Computed values

Task: estimate the SevenNet-0 (machine-learned potential) result for monoclinic Cu₃Al₅ (C2/m, monoclinic) (4 GPa).
Answer: mean atomic volume 13.7 Å³/atom

Q: What does LDA give for orthorhombic LaPd₄Zn (Cmmm, orthorhombic) (remark: doubtful: it includes the strain energy of another functional's geometry)?
A: The ΔH_f is -0.68 eV per atom.